With MS-B86bl, we obtain for orthorhombic CrMoB3 (space group Amm2, #38) (1/1 superlattice) a net magnetic moment μ of 0.30 μB/atom.